With PBEsol, we obtain for KHo2CuSe4 (space group Cmcm) an energy to promote an f electron to empty band states (Hubbard-I limit) of 6.6 eV.